DFT results

TiSi2(111) [Fddd] on top of bcc W(100), fit 4 was studied in r2SCAN+rVV10, where its interfacial work of separation equals 4.93 J m⁻², its shortest interatomic distance across the interface equals 2.33 Å and its work function difference (TiSi2 minus W) equals 0.201 eV. Within r2SCAN+rVV10, P63/mmc Hf(10-10) on Fm-3m BaS(100) (remark: this method failed a lab check: work of separation) is found to have an interfacial work of separation of 1.16 J m⁻². HoTl(110) on top of Cu(100), fit 3 was studied in r2SCAN+rVV10, where its interfacial work of separation equals 2.52 J m⁻², its shortest interatomic distance across the interface equals 2.72 Å and its work function difference (HoTl minus Cu) equals -0.782 eV. B(01-12) on top of LiZnN(100), fit 3 was studied in r2SCAN+rVV10, where its interfacial work of separation equals 3.75 J m⁻², its shortest interatomic distance across the interface equals 1.47 Å and its interface dipole barrier equals 1.26 eV. Within r2SCAN+rVV10, Na(110) on W2C(111) (ζ-Fe2N structure) is found to have an interfacial work of separation of 1.54 J m⁻², a work of adhesion (limited to the metal's work of cohesion) of 0.526 J m⁻², a contact angle of 0 deg and an interface distance d_int of 1.87 Å. Ta(110) deposited on CaF2(110) was studied in r2SCAN+rVV10 (remark: this method failed a lab check: a work of adhesion's change between two substrates), where its interfacial work of separation equals 0.760 J m⁻², its work of adhesion (limited to the metal's work of cohesion) equals 0.765 J m⁻² and its contact angle equals 137 deg. Pt(111) on top of CsAu(110) was studied in r2SCAN+rVV10 (remark: this method failed a lab check: work of separation), where its interfacial work of separation equals 1.54 J m⁻². Nb2O5(100) on top of LiBr(110) was studied in r2SCAN+rVV10, where its interfacial work of separation equals 0.462 J m⁻², its shortest interatomic distance across the interface equals 1.98 Å and its interface dipole barrier equals -0.412 eV. Pt3Ge2(100) on top of CaF2(111) was studied in r2SCAN+rVV10 (remark: this method failed a lab check: work of separation), where its interfacial work of separation equals 0.482 J m⁻². Within r2SCAN+rVV10, Cmcm YGe(010) on Pm-3m ScPd3(110) is found to have an interfacial work of separation of 3.37 J m⁻², a shortest interatomic distance across the interface of 2.50 Å and a work function difference (YGe minus ScPd3) of -1.96 eV. ScGe2(010) on top of MgCN2(01-12) was studied in r2SCAN+rVV10 (remark: this method failed a lab check: work of separation), where its interfacial work of separation equals 0.696 J m⁻². Within r2SCAN+rVV10, LaBi(100) on top of CdZnTe2(100) [zincblende (110)] (remark: this method failed a lab check: work of separation) is found to have an interfacial work of separation of 0.494 J m⁻². Within r2SCAN+rVV10, WTe2(001) on top of Cu3Al(021) is found to have an interfacial work of separation of 0.595 J m⁻², a shortest interatomic distance across the interface of 2.47 Å and a work function difference (WTe2 minus Cu3Al) of -0.189 eV. Within r2SCAN+rVV10, Ag(111) on top of Tb2O2Te(103) (remark: this method failed a lab check: work of separation) is found to have an interfacial work of separation of 1.02 J m⁻². Within r2SCAN+rVV10, TiN(001) deposited on ε-TaN-type TaN(10−11) is found to have an interfacial work of separation of 2.57 J m⁻², a work of adhesion (limited to the metal's work of cohesion) of 2.57 J m⁻², a contact angle of 63.9 deg and an interface distance d_int of 1.77 Å. I4/mmm Dy2O2Te(103) on C2/c MgGeO3(110) was studied in r2SCAN+rVV10, where its interfacial work of separation equals 1.31 J m⁻², its shortest interatomic distance across the interface equals 1.99 Å and its interface dipole barrier equals -0.111 eV. Within r2SCAN+rVV10, P63/mmc MoSe2(0001) on P63/mmc K3As(0001) is found to have an interfacial work of separation of 0.402 J m⁻², a shortest interatomic distance across the interface of 3.34 Å and an interface dipole barrier of 2.09 eV. Within r2SCAN+rVV10, P6/mmm TaB2(10-12) on Fm-3m ScN(100) (remark: this method failed a lab check: work of separation) is found to have an interfacial work of separation of 2.99 J m⁻². AlGaAs2(112) [zincblende (110)] on top of ZnF2(100) was studied in r2SCAN+rVV10, where its interfacial work of separation equals 1.13 J m⁻², its shortest interatomic distance across the interface equals 1.83 Å and its interface dipole barrier equals -0.0767 eV. Fm-3m CaSe(100) on R-3m CuCrO2(1-102) was studied in r2SCAN+rVV10, where its interfacial work of separation equals 0.637 J m⁻², its shortest interatomic distance across the interface equals 2.60 Å and its interface dipole barrier equals -0.439 eV. Within r2SCAN+rVV10, Fe2B(101) on top of Cu2GeTe3(010) is found to have an interfacial work of separation of 1.74 J m⁻², a shortest interatomic distance across the interface of 2.04 Å and a work function difference (Fe2B minus Cu2GeTe3) of -0.448 eV. SrZnF4(001) on top of MgAs4(101) was studied in r2SCAN+rVV10, where its interfacial work of separation equals 0.769 J m⁻², its shortest interatomic distance across the interface equals 1.89 Å and its interface dipole barrier equals -0.234 eV. Within r2SCAN+rVV10, R-3m TlBiS2(10-14) on Pnma Cs2S(001), fit 2 is found to have an interfacial work of separation of 0.632 J m⁻², a shortest interatomic distance across the interface of 2.60 Å and an interface dipole barrier of 1.91 eV. Rb2Se(111) on top of Ta3N5(110) was studied in r2SCAN+rVV10, where its interfacial work of separation equals 0.538 J m⁻², its shortest interatomic distance across the interface equals 2.81 Å and its interface dipole barrier equals -2.74 eV.